Simulation summary

With r2SCAN-D4/SMD//B3LYP-D4, we obtain for the aqueous cleavage of the Si-O bond of Si(CH3)3-OSiH3 (a cluster model of a low-k organosilicate) by acetic acid (3 further explicit waters, etchant at 1 mol/L, associative path) (remark: this method missed its lab check; the change with temperature is unreliable) a log10 of the reaction rate per bond in 1/s from the Eyring equation at 80 °C with 1 M etchant of -5.5.

Calculations on Ge–Ge bond cleavage in Ge(GeH3)(SiH3)(OH)-GeH3 (SiGe cluster model) by H2O in aqueous solution (3 further explicit waters, in pure water, direct path with no adduct) with PBE0-D3(BJ)/SMD//B3LYP-D4 (remark: this method missed its lab check; the change with temperature is unreliable; ωB97M-V's barriers for Ge and SiGe are far above those from measured etch rates) yield a log₁₀(k_TST/s⁻¹) per bond (pure H₂O, 80 °C) of -9.6 and a log₁₀(k_TST/s⁻¹) per bond (pure H₂O, 160 °C) of -7.0.

With LC-ωPBE-D3(BJ)/SMD//B3LYP-D4, we obtain for the aqueous cleavage of the Si-H bond of Si(SiH3)(PH2)(OH)-H (a cluster model of silicon with phosphorus) by OH⁻ (3 further explicit waters, etchant at 1 mol/L, associative path) (remark: this method missed its lab check; the change with temperature is unreliable) a log10 of the reaction rate per bond in 1/s from the Eyring equation at 80 °C with 1 M etchant of 4.3.

Calculations on the aqueous oxidation of the Si-C bond of Si(OH)3-CH3 (a cluster model of a low-k organosilicate) by H2O2 with F⁻ (3 further explicit waters, etchant at 1 mol/L, its parts already together, multistep oxidation) with ωB97M-V/C-PCM//B3LYP-D4 (remark: this method missed its lab check; the change with temperature is unreliable; probably too high, as this functional overestimates saddles with a long O-O bond) yield a log₁₀(k_TST/s⁻¹) per bond (80 °C, [preassociated etchant] = 1 M) of -11.7.

Calculations on the NH3-induced splitting of the Si–N bond in a water-solvated silicon nitride cluster (Si(NHSiH3)2(OH)-NHSiH3) (3 further explicit waters, etchant at 1 mol/L, associative path) with r2SCAN-D4/SMD//B3LYP-D4 (remark: this method missed its lab check; the change with temperature is unreliable; ωB97M-V's Si-N barriers are far below those from measured etch rates) yield a log10 of the reaction rate per bond in 1/s from the Eyring equation at 80 °C with 1 M etchant of -1.7.

Calculations on the aqueous oxidation of the Ge-H bond of GeH2(SiH3)-H (a cluster model of SiGe) by HO2⁻ (3 further explicit waters, etchant at 1 mol/L, one-step oxidation) with r2SCAN-D4/SMD//B3LYP-D4 (remark: this method missed its lab check; the change with temperature is unreliable; B3LYP-D4 and ωB97M-V disagree, so the saddle may be misplaced; ωB97M-V's barriers for Ge and SiGe are far above those from measured etch rates) yield a log10 of the reaction rate per bond in 1/s from the Eyring equation at 80 °C with 1 M etchant of -0.4.

Calculations on the reaction of HF with Si(CH3)(OH)2–NHSiH3 (model compound for SiCN) that cleaves the Si–N linkage in aqueous solution (3 further explicit waters, etchant at 1 mol/L, associative path) with LC-ωPBE-D3(BJ)/SMD//B3LYP-D4 (remark: this method missed its lab check; the change with temperature is unreliable; ωB97M-V's Si-N barriers are far below those from measured etch rates) yield a log10 of the reaction rate per bond in 1/s from the Eyring equation at 80 °C with 1 M etchant of 3.9.

Calculations on the reaction of H2SO4 with Ga(OH)2(H2O)–OGa(OH)2(H2O) (model compound for Ga2O3) that cleaves the Ga–O linkage in aqueous solution (3 further explicit waters, etchant at 1 mol/L, its parts already together, a path on which the metal first binds the new group) with PBE0-D3(BJ)/SMD//B3LYP-D4 (remark: this method missed its lab check; the change with temperature is unreliable; the metal has fewer neighbors than in many solids, so may react far more easily than its film; the metal may hold too few waters; ωB97M-V's barriers on metals are below measured ones; forms with a further bridge, which can be much lower, were left out) yield a log₁₀(k_TST/s⁻¹) per bond (80 °C, [preassociated etchant] = 1 M) of 4.4 and a log₁₀(k_TST/s⁻¹) per bond (160 °C, [preassociated etchant] = 1 M) of 5.9.